Q: What does MS2 give for magnesium scandium nitride (MgSc2N) (R-3m, No. 166)?
A: The formation energy is -1.0 eV per atom.

Q: What does PET-OMAD-S (machine-learned potential) give for HfZr3Au8 (Immm)?
A: The formation energy is -0.6 eV per atom.

Q: What does PET-OMAD-S (machine-learned potential) give for CaAlSb (I4/mmm)?
A: The formation energy is -0.6 eV per atom.

Q: What does MACE-MPA-0 (machine-learned potential) give for copper gallium oxide (CuGaO2) (Pna21, No. 33)?
A: The formation energy is -1.3 eV per atom.